Computed values

scheelite-type zirconium orthogermanate (101), 8.8 Å film by SevenNet-0 (machine-learned potential) -> surface energy σ 1.31 J m-2
RbAuSe (100) (#63), 13.5 Å film by HSE06 -> surface energy σ 0.16 J m-2